Computed values

Calculations on a (10-10)-oriented surface of hexagonal magnesium nickel silicide (Mg2NiSi) (space group P63/mmc, hexagonal) (10.6 Å thick) with r2SCAN+rVV10 yield an E_vac − E_F of 3.5 eV.
With r2SCAN, we obtain for orthorhombic lanthanum cobalt palladium antimonide (LaCoPdSb2) (space group Cmme, orthorhombic) a density of states within about 0.4 eV of the Fermi energy of 0.468 states/eV per atom.
With HSE06, we obtain for a (100)-oriented surface of tetragonal strontium iridium germanide (SrIrGe3) (space group I4mm, tetragonal) (11.1 Å thick) a calculated E_gap of 0.0 eV.
Calculations on the Ga_{Al} defect (7-fold site) in rhombohedral YPd4Al3 intermetallic (space group R-3m, rhombohedral) (substitution level 1/12) with HSE06 yield a density of states within about 0.4 eV of the Fermi energy of 0.337 states/eV per atom.
With r2SCAN+D3(BJ), we obtain for Ba3SiS4O (space group R3m) a ΔH_mix relative to Ba3SiO5 (P-43m) and Ba3SiS5 (P-43m) of -33.66 meV atom⁻¹.
Calculations on a (001)-oriented surface of orthorhombic barium palladium oxide (Ba2PdO3) (space group Immm, orthorhombic) (19.8 Å thick) with r2SCAN yield an average nearest-neighbor distance of 2.260 angstrom, a geometric slab thickness excluding atomic radii of 17.41 angstrom and a minimum atomic pair distance r_min of 2.045 angstrom.
Calculations on the Sb_{S} defect (5-fold site) in orthorhombic CsPS3 (space group Immm, orthorhombic) (substitution level 1/18) with PBEsol yield a net magnetic moment of the simulation cell (spin only) of 1 Bohr magnetons and a maximum site-projected spin moment of 0.274 Bohr magnetons.
With PBEsol, we obtain for a (100)-oriented surface of tetragonal magnesium lanthanum rhodium germanide (MgLaRhGe2) (space group I-4m2, tetragonal) (10.4 Å thick) a specific surface energy of 1.4 J/m2.
With PBEsol, we obtain for a (10-10)-oriented surface of hexagonal YAgSn intermetallic (space group P63mc, hexagonal) (8.1 Å thick) a specific surface energy of 1.4 J/m2.
Calculations on the neutral Ga_{i} defect in tetragonal Ga3NP2 (space group I-4m2, tetragonal) (30-atom host supercell) with r2SCAN (remark: doubtful: two programs disagree under PBEsol) yield a net magnetic moment of the simulation cell (spin only) of 1 Bohr magnetons.
Calculations on orthorhombic calcium niobium oxide (CaNb3O6) (space group Immm, orthorhombic) with HSE06 yield a density of states within about 0.4 eV of the Fermi energy of 0.209 states/eV per atom.
Calculations on the In_{V} defect in a sheet of hafnium zirconium vanadium sulfide (HfZrVS6) (substitution level 1/4) with PBEsol yield an a-axis lattice constant of 6.101 angstrom, a vertical height h between the lowest and highest atoms of 3.036 angstrom, an average bond length at the dopant site (6 nearest neighbors) of 2.621 angstrom and a relative change in area per atom of 2.197 %.
Calculations on Sc2GaSn3 (space group I41/amd) with PBEsol yield a single-crystal elastic constant C33 of 128.6 GPa, a single-crystal elastic constant C44 of 45.59 GPa, a Poisson's ratio (Voigt–Reuss–Hill average) of 0.234, a v_L (polycrystal) of 4.548 km/s, a speed of sound (shear waves, polycrystal) of 2.682 km/s and a Debye temperature from elastic constants of 318.4 K.
Calculations on orthorhombic Sr3AsSb (space group Pmmn, orthorhombic) with r2SCAN yield an average volume per atom of 36 A^3/atom.
Calculations on Fe substituting for Cu in TaCo4Cu (space group F-43m) (1 in 4) with PBEsol yield an energy of substitution of -0.1 eV.
Calculations on Cd substituting for Mg in MgRh3B (space group C2) (1 in 6) with SCAN+rVV10 yield a density of states within about 0.4 eV of the Fermi energy of 0.626 states/eV per atom.
With r2SCAN, we obtain for the (100) surface of CdZn2O3 (space group I-4m2) (5.0 Å film) an electron affinity of 4.5 eV.
With optB88-vdW, we obtain for the (311) surface of Te (space group Pm-3m) (10.5 Å film) (remark: doubtful: it includes the strain energy of another functional's geometry) a specific surface energy of 0.4 J/m2.
With r2SCAN+SOC, we obtain for the neutral Ti_{i} defect in triclinic hafnium titanium nitride (Hf2Ti2N3) (space group P-1, triclinic) (35-atom host supercell) a density of states within about 0.4 eV of the Fermi energy of 0.413 states/eV per atom.
Calculations on a (010)-oriented surface of orthorhombic V5Ir intermetallic (space group Cmmm, orthorhombic) (12.5 Å thick) with HSEsol yield an E_vac − E_F of 4.9 eV.
With PBEsol, we obtain for UMn4P2 (space group P42/mnm) a density of states within about 0.4 eV of the Fermi energy of 1.506 states/eV per atom.
Calculations on a (110)-oriented surface of monoclinic calcium titanium tin oxide (Ca2Ti2SnO8) (space group C2/m, monoclinic) (10.5 Å thick) with r2SCAN yield an average nearest-neighbor distance of 1.956 angstrom, a geometric slab thickness excluding atomic radii of 9.280 angstrom and a minimum atomic pair distance r_min of 1.716 angstrom.
Calculations on GaAl6P3As4 (space group P-1) with HSE06 yield a density of states within about 0.4 eV of the Fermi energy of 0.297 states/eV per atom.
With MACE-MPA-0 (machine-learned potential), we obtain for a (100)-oriented surface of tetragonal CaIr2SiGe (space group P4/nmm, tetragonal) (6.2 Å thick) a specific surface energy of 1.3 J/m2.